Calculated properties

Compound & Space group & Functional & Remark & Highest zone-center phonon frequency [cm-1] \\
\hline
MnFe₃Ni₂ & C2/m, monoclinic & MACE-MPA-0 (machine-learned potential) & without LO-TO splitting & 265 \\
CsSrBi & P4/nmm, tetragonal & PBEsol & without LO-TO splitting & 126 \\
MgGa₂Te₄ & I-42m, tetragonal & MACE-MPA-0 (machine-learned potential) & without LO-TO splitting & 239 \\
Zr₅TaZn₄ & P4/mmm, tetragonal & PBEsol & without LO-TO splitting & 198 \\
TlAlPo₂ & I4/mcm, tetragonal & PET-MAD-S 1.6 (machine-learned potential) & without LO-TO splitting & 321 \\
Mg₃La₂Co₂ & C2/m, monoclinic & MACE-MPA-0 (machine-learned potential) & without LO-TO splitting & 239 \\
Rh₄CoNi₄ & I4/mmm, tetragonal & PET-OMat-S (machine-learned potential) & without LO-TO splitting & 249 \\
Pd₈As₂P & C2/m, monoclinic & PBEsol & without LO-TO splitting & 316 \\
Ni2CuAl2 & P3m1 & PBEsol & without LO-TO splitting & 388 \\
Ti₃Mo₃Al₂ & R32, rhombohedral & EAM (force field) & without LO-TO splitting & 360 \\
CdSn₄Te₅ & I4, tetragonal & PBEsol & without LO-TO splitting & 110 \\
Ta₄WCr & P4/mmm, tetragonal & SevenNet-l3i5 (machine-learned potential) & without LO-TO splitting & 241 \\
Mg₂MnCl₆ & C2/m, monoclinic & rVV10 & without LO-TO splitting & 326 \\
SrYGa₄ & I-4m2, tetragonal & MACE-MPA-0 (machine-learned potential) & without LO-TO splitting & 227 \\
PbSn₅Te₆ & C2/m, monoclinic & PET-OMat-S (machine-learned potential) & without LO-TO splitting & 113 \\
Mg₆Ir₂Rh & P-3m1, trigonal & PET-OMAD-S (machine-learned potential) & without LO-TO splitting & 349 \\
Li2TeCl6 & P-31m & rVV10 & without LO-TO splitting & 304 \\
TaNb₆Ru₇ & C2/m, monoclinic & PBEsol & without LO-TO splitting & 255 \\
HfPTe & Immm, orthorhombic & MACE-MPA-0 (machine-learned potential) & without LO-TO splitting & 332 \\
Ti5GaSb2 & I4/mcm & PET-OMat-S (machine-learned potential) & without LO-TO splitting & 317 \\
Ca₂AuGa & P4/mmm, tetragonal & PBEsol & without LO-TO splitting & 198 \\
RhZn₈ & I4/mmm, tetragonal & PET-MAD-S 1.6 (machine-learned potential) & doubtful: it relaxed to a cell whose proportions differ from the given one's by over 8%; without LO-TO splitting & 188 \\
LaIrGa3 & I4mm & PET-OMat-S (machine-learned potential) & without LO-TO splitting & 228 \\
Pd7Au3 & C2/m & MACE-MPA-0 (machine-learned potential) & without LO-TO splitting & 178 \\
HfRuPdGa & I-4m2, tetragonal & PET-OMAD-S (machine-learned potential) & without LO-TO splitting & 186 \\
CaPd2Sn & P63/mmc & SevenNet-0 (machine-learned potential) & without LO-TO splitting & 166 \\
CaSn₂S₃ & I4/mmm, tetragonal & PBEsol & without LO-TO splitting & 218 \\
SnGeSeTe & R3m, rhombohedral & PET-MAD-S 1.6 (machine-learned potential) & doubtful: it relaxed to a cell whose proportions differ from the given one's by over 8%; without LO-TO splitting & 177 \\
NaReF₆ & Fm-3m, cubic & SevenNet-0 (machine-learned potential) & without LO-TO splitting & 634 \\
Sc2NiAl4Si2 & I4/mmm & SevenNet-0 (machine-learned potential) & without LO-TO splitting & 327 \\
Cd₃Zn₂Te₅ & I-4m2, tetragonal & bond-order (force field) & without LO-TO splitting & 235 \\
ZrV₂B₂ & I4/mmm, tetragonal & PBEsol & without LO-TO splitting & 740 \\